DFT results

compound	symmetry	theory	result
terbium orthoferrite (TbFeO3)	Pnma, No. 62	r²SCAN+U	elastic constant C11 320 GPa; elastic constant C12 147 GPa; elastic constant C13 149 GPa; elastic constant C22 289 GPa; elastic constant C23 130 GPa; elastic constant C33 308 GPa
YNbB3	P21/m, No. 11	DFT (r2SCAN)	elastic constant C46 15.5 GPa
KIrZnH6	P312, No. 149	DFT (r2SCAN)	elastic constant C11 96.8 GPa; elastic constant C12 49.0 GPa; elastic constant C13 15.0 GPa; elastic constant C33 50.7 GPa; elastic constant C44 7.3 GPa; elastic constant C15 0.9 GPa
Ba3Sr2CaO6	C2/m, No. 12	DFT (r2SCAN)	elastic constant C44 49.6 GPa; elastic constant C55 50.1 GPa; elastic constant C66 44.2 GPa; elastic constant C15 -3.6 GPa; elastic constant C25 3.6 GPa; elastic constant C35 0.0 GPa